Calculated properties

crystal	space group	case	theory	remark	directionally averaged hole effective mass (harmonic mean) [mₑ]
ZnBa2F6	I4/mmm	-1% biaxial strain parallel to (110)	PBEsol	doubtful	4.379